First-principles data

Sb3AsO6 [No. 4]
functional: HSE06
calculated band-gap energy: 4.21 eV

Ga9As7S2Cl2 [No. 31]
functional: vdW-DF3-opt2
calculated band-gap energy: 0.44 eV

K2Na2Se3S3 [P1]
functional: r2SCAN+rVV10
calculated band-gap energy: 1.28 eV

KMoO2N [Pbcm]
functional: HSE06
calculated band-gap energy: 3.12 eV

NaCaBiSe3 [No. 12]
functional: HSE06
calculated band-gap energy: 2.28 eV

KLiCdSe2 [No. 156]
functional: HSE06
calculated band-gap energy: 2.09 eV

Nb5N7 [Immm]
functional: PBEsol
calculated band-gap energy: 0.00 eV

Cs2AgAuCl6 [No. 139]
functional: HSE06
calculated band-gap energy: 1.80 eV

InGa2Se3 [C2/m]
functional: HSE06
calculated band-gap energy: 1.38 eV

Zn3AsCl3 [No. 164]
functional: HSE06
calculated band-gap energy: 2.98 eV

Mn4Se3S [No. 221]
functional: HSE06
calculated band-gap energy: 2.66 eV

KInTe2 [No. 140]
functional: HSE06
calculated band-gap energy: 1.72 eV

In2(CN2)3 [C2/m]
functional: HSE06
calculated band-gap energy: 3.56 eV

Ba(SeH)2 [No. 15]
functional: r2SCAN+rVV10
calculated band-gap energy: 2.76 eV

SnGe2S3 [No. 156]
functional: r2SCAN
calculated band-gap energy: 1.08 eV

CsGaCl4 [I41/a], start: r²SCAN
functional: GW (G₀W₀@r2SCAN)
calculated band-gap energy: 8.02 eV